r2SCAN+rVV10 on rescaled r2SCAN geometries predicts that Ar migration by the interstitial mechanism in RhSi [Pnma] (at rest Ar takes a site of Si and pushes that atom out) (remark: not checked against measurements; the small cell strains the interstitial, raising its energy; the small cell strains the saddle, raising its energy; a lower path may have been missed) has a migration energy Em along [010] excluding zero-point energy of 1.56 eV and a migration energy Em along [010] including r2SCAN ZPE of 1.55 eV.